Q: What does LDA give for SrCaRu2O6 (space group I-42m) (remark: doubtful: it includes the strain energy of another functional's geometry)?
A: The heat of formation is -2.22 eV per atom.

Q: What does GGA-PBE give for Cs2AgInCl6 double perovskite (space group Fm-3m, No. 225) (under biaxial strain of +3% in the (001) plane)?
A: The strain energy is 3.209 meV atom⁻¹ and the ⟨σ∥⟩ (tension positive) is 0.494 GPa.

Q: What does GW (G0W0 from PBEsol) give for 4H-SiC (under an applied pressure of 15 GPa)?
A: The calculated smallest valence-to-conduction band gap at the same k-point is 4.328 eV.
Experiment gives SiC (cubic, F-43m) at ambient pressure a smallest direct gap of 6.0 eV (300 K).

Task: estimate the LDA result for α-Ti (space group P63/mmc, No. 194).
Answer: average DOS within approximately ±0.2 eV of the Fermi level 1.060 states/eV per atom and Fermi-surface average of vF 2.563 10⁵ m/s